DFT results

[r2SCAN] GaN (0001) covered by Ni2P: energy per unit interface area = 1.14 J/m^2
[r2SCAN] Si (111) covered by MgGa2: energy per unit interface area = 0.62 J/m^2